Computed values

r²SCAN+rVV10 run on TlSrScCl6 (P-31c) finished: mean atomic volume = 30.8 Å³/atom
r2SCAN meta-GGA run on HfTaMn4 (P-6m2) finished: hafnium 5d density of states at the Fermi energy per eV per hafnium atom = 0.43, tantalum 5d density of states at the Fermi energy per eV per tantalum atom = 0.56, manganese 3d density of states at the Fermi energy per eV per manganese atom = 0.38
HSE06 hybrid DFT run on Na2(O2)Cl (C2/m) finished: theoretical band gap = 2.18 eV
r2SCAN meta-GGA run on Na2ErWO4(PO4) (Ibca) finished: closest P–O contact distance = 1.53 angstrom, closest W–O contact distance = 1.77 angstrom, closest Er–O contact distance = 2.24 angstrom, closest Na–O contact distance = 2.27 angstrom
r²SCAN shifted to the HSE06 gap run on RbGeSbO5 (Pna21) finished: direct-transition absorption onset at α = 1 × 10⁴ cm⁻¹ = 4.96 eV, theoretical absorption onset relative to the band gap = 0.65 eV, direct-transition absorption onset at α = 10 × 10⁴ cm⁻¹ = 5.49 eV, direct absorption coefficient at 589 nm = 0.00 per μm, limiting efficiency of a 0.5-micrometre-thick solar cell based on the direct absorption spectrum = 0.0 %
r2SCAN meta-GGA run on Nb4GaSi (P4/mcc) finished: g(EF) = 0.65 per eV per atom
r2SCAN meta-GGA run on Cu12GeSi3 (P4/mmm) finished: unscreened Drude plasma frequency ħω_p = 7.85 eV, minimum Drude plasma frequency over polarization directions = 7.75 eV, energy of the lowest-lying plasmon = 17.96 eV, −ε′/ε″ (633 nm) = 2.2, solar absorptance of an opaque sample = 24 %, visible light transmission (VLT) through a 10 nm film = 42 %
r2SCAN meta-GGA run on NaCaBiO3 (C2/c) finished: zz component of the Na electric-field-gradient tensor in its principal axis system = 0.60 ×10²¹ V/m², EFG asymmetry parameter η at the Na site = 0.02, absolute value of the nuclear quadrupole coupling constant of sodium = 1.52 MHz, highest nuclear quadrupole resonance frequency of sodium = 0.760 MHz, zz component of the Ca electric-field-gradient tensor in its principal axis system = 1.98 ×10²¹ V/m², EFG asymmetry parameter η at the Ca site = 0.36
r²SCAN+rVV10 run on RbNa2BS3 (Pmmn) finished: Bader volume averaged over Rb sites = 30.8 Å3, Bader volume averaged over Na sites = 9.5 Å3, Bader volume averaged over B sites = 4.7 Å3, Bader volume averaged over S sites = 37.9 Å3
HSE06 hybrid DFT run on Cd6RhO8 (Fm-3m) finished: theoretical band gap = 0.94 eV
r²SCAN+rVV10 run on Ag3Bi3TiSe8 (R-3m) finished: mean atomic volume = 25.1 Å³/atom
r2SCAN meta-GGA run on LaYO2Se (P21/m) finished: zz component of the Se electric-field-gradient tensor in its principal axis system = 3.99 ×10²¹ V/m², EFG asymmetry parameter η at the Se site = 0.86
r²SCAN+rVV10 run on K4HgP2 (R-3m) finished: theoretical band gap = 1.28 eV
r²SCAN+rVV10 run on K2NiVS4 (Fddd) finished: maximum sphere-projected spin moment = 0.75 μ_B
HSE06 hybrid DFT run on TmAc3P2N6 (P-3m1) (remark: 4f levels left out) finished: theoretical band gap = 1.99 eV
r2SCAN meta-GGA run on Mg6PdAu5 (Immm) finished: reflectivity for light of wavelength 450 nm = 83 %, reflectivity for light of wavelength 550 nm = 85 %, reflectivity for light of wavelength 633 nm = 83 %, reflectivity for light of wavelength 650 nm = 83 %